Calculated properties

In₂TeSe in Pmn2₁, neutral antisite Se on the Te sublattice (site 1 of 2), 32-atom supercell, elemental reference states
functional: MACE-MPA-0+D3(BJ) (machine-learned potential)
defect formation energy: -0.43 eV

ScRuP in P6̄2m, neutral Ru-site vacancy, 27-atom supercell, elemental reference states
functional: MACE-MPA-0 (machine-learned potential)
defect formation energy: 1.40 eV

3C-SiC in F-43m, neutral H interstitial, 32-atom cell, C-rich
functional: GGA-PBE
defect formation energy: 2.69 eV

Si₅Ge₇N₁₆ in P1, neutral N-site vacancy (site 16 of 16), 28-atom supercell, elemental reference states
functional: MACE-MPA-0 (machine-learned potential)
defect formation energy: 2.97 eV

Ge11Si in P1, neutral Si-on-Ge antisite (site 3 of 11), 36-atom cell, Si-rich
functional: PET-OMAD-S (machine-learned potential)
defect formation energy: 0.03 eV

MnB₂ in P6/mmm, neutral B-site vacancy, 24-atom cell, B-rich growth conditions
functional: WC
remark: doubtful: it includes the strain energy of another functional's geometry
defect formation energy: 0.63 eV

c-Si, neutral interstitial F, 32-atom supercell, elemental reference states
functional: DFT-LDA
remark: doubtful: it includes the strain energy of another functional's geometry
defect formation energy: -2.02 eV

GeC in P3m1, neutral Ge-site vacancy (site 4 of 5), 30-atom cell, C-rich growth conditions
functional: GGA-PBEsol
defect formation energy: 7.79 eV

W₃Ge₂Si₄ in Fmm2, neutral Si-site vacancy (next to 2 Ge, 3 Si and 5 W), 27-atom supercell, elemental reference states
functional: rSCAN
remark: doubtful: it includes the strain energy of another functional's geometry
defect formation energy: 2.17 eV

MoSi3C4 in P3m1, neutral C vacancy (site 3 of 4), 32-atom cell, from the pure elements
functional: PET-OMAD-S (machine-learned potential)
defect formation energy: 1.28 eV

Ta6C2N in P312, neutral C vacancy (site 2 of 2), 27-atom cell, from the pure elements
functional: PET-MAD-S 1.6 (machine-learned potential)
defect formation energy: 2.52 eV

Mg₄H₂O₅ in P3̄m1, neutral O-site vacancy (site 3 of 3), 44-atom supercell, elemental reference states
functional: MACE-MPA-0+D3(BJ) (machine-learned potential)
defect formation energy: 7.83 eV